DFT-r2SCAN run on MnCo₂Al₃ intermetallic (P4/mmm, tetragonal), neutral aluminum monovacancy (VAl) (14-fold site), 24-atom simulation cell finished: electronic DOS in a window of about ±0.4 eV centered on the Fermi energy = 0.424 states/eV per atom, spin polarisation near the Fermi level = -24.29 %, cell spin magnetic moment = 9.864 μ_B, largest single-site spin moment (m_max) = 2.874 μ_B
DFT-r2SCAN run on magnesium hafnium tantalum nitride Mg₃Hf₂TaN₆ (C2/m, monoclinic), (100)-oriented surface, 19.9 Å thick film finished: avg. NN distance rNN = 2.161 Å, separation of the film's two opposite outermost atomic planes = 17.79 Å, shortest interatomic contact = 2.082 Å
DFT-PBEsol run on dysprosium aluminum carbide DyAl₃C₃ (P6₃/mmc, hexagonal) finished: lattice parameter along the a axis = 3.405 Å, unit-cell edge length c = 17.12 Å
DFT-PBEsol run on Zr₅Zn₂Sn intermetallic (Fmmm, orthorhombic), neutral zirconium monovacancy (VZr) (11-fold site), 32-atom supercell, referenced to the pure elements finished: ΔEf = 2.3 eV
DFT (LDA) run on ZrPdSi (Pnma), Ga substituting for Si, 1 in 8 finished: calculated HOMO-LUMO energy gap ΔEHL = 0.000 eV
PET-MAD-S 1.6+D3(BJ) (machine-learned potential) run on BiSeBr (P3m1, trigonal), 2D sheet, thickness 1 layer finished: cleavage energy Ecl = 0.3 J/m^2
DFT-PBEsol run on indium gallium phosphide In₅GaP₆ (Cm, monoclinic), neutral phosphorus monovacancy (VP) (site 4 of 6), 36-atom supercell, referenced to the pure elements (remark: doubtful: it relaxed to a cell whose proportions differ from the given one's by over 8%) finished: ΔEf = 2.7 eV
PET-OMat-S (machine-learned potential) run on Ta6V7 (R-3m) finished: C44 = 52.54 GPa, Voigt-Reuss-Hill Poisson ratio ν_VRH = 0.368, longitudinal sound speed in the polycrystalline material = 4.647 km s⁻¹, shear sound speed (polycrystalline) = 2.123 km s⁻¹, Debye temperature from elastic constants = 284.2 K
HISS run on (112̄0) CaLaAsSe surface (R3m, rhombohedral), 12.8 Å thick film finished: ionization energy = 4.3 eV
DFT-PBEsol run on Au₄CuInSn₆ intermetallic (P1, triclinic), neutral tin monovacancy (VSn) (next to 4 Au and 2 Cu), 24-atom supercell, referenced to the pure elements finished: ΔEf = 1.6 eV
SCAN+rVV10 run on (110) LaCN₂F surface (P2₁/m, monoclinic), 12.6 Å thick film (remark: doubtful: it includes the strain energy of another functional's geometry) finished: γ_surf = 0.7 J/m^2
PBEsol+SOC run on praseodymium palladium sulfide PrPd₃S₄ (Pm3̄n, cubic), yttrium-on-praseodymium substitution (YPr), 1/4 substitution (remark: doubtful) finished: electronic DOS in a window of about ±0.4 eV centered on the Fermi energy = 0.704 states/eV per atom
DFT-r2SCAN run on MgZn2O3 (P-3m1), (11-20) surface, 9.0 Å film finished: conduction band minimum below the vacuum level = 3.8 eV
DFT (LDA) run on calcium gold gallium germanide CaAu₂GaGe (P4/nmm, tetragonal) finished: calculated bandgap = 0.0 eV
DFT-r2SCAN run on Sc₃Hf₄Zr₄ intermetallic (Immm, orthorhombic), (110)-oriented surface, 7.7 Å thick film finished: electronic DOS in a window of about ±0.2 eV centered on the Fermi energy = 1.565 states/eV per atom
DFT-r2SCAN run on strontium vanadium oxide Sr₃V₂O₈ (R3̄m, rhombohedral) finished: electron effective mass m* = 2.21 m_0